DFT results

Q: What does RPA@r²SCAN give for Ta<sub>3</sub>Mo<sub>2</sub> in R-3m?
A: The energy of formation is -0.16 eV/atom.

Task: estimate the LDA result for MgTl<sub>2</sub>S<sub>4</sub> in R-3m (remark: doubtful: it includes the strain energy of another functional's geometry).
Answer: energy of formation -0.57 eV/atom

Q: What does r2SCAN give for V<sub>2</sub>BC in Amm2?
A: The energy of formation is -0.62 eV/atom.

Task: estimate the r²SCAN+SOC result for LaZnSi in I41md.
Answer: energy of formation -0.71 eV/atom

Q: What does HSE06 give for BeCdSe<sub>2</sub> in Pmc2<sub>1</sub>?
A: The energy of formation is -0.79 eV/atom.

Task: estimate the PBEsol result for ZrNbAlC in P63mc.
Answer: energy of formation -0.66 eV/atom

Task: estimate the LDA result for TiSb<sub>2</sub>O<sub>6</sub>F<sub>2</sub> in P-3 (remark: doubtful: it includes the strain energy of another functional's geometry).
Answer: energy of formation -2.06 eV/atom

Task: estimate the PBEsol result for ScNbSe4 in P2/c.
Answer: energy of formation -0.98 eV/atom